Calculations on NiMnPtPdCo$_2$Fe$_2$ (No. 160) with r²SCAN yield a volume of 12.9 Å³/atom.
Calculations on Cu$_3$AgNi$_2$ (No. 6) (+2.4% biaxial strain in the (001) plane) with GGA-PBEsol yield a volume of 12.3 Å³/atom.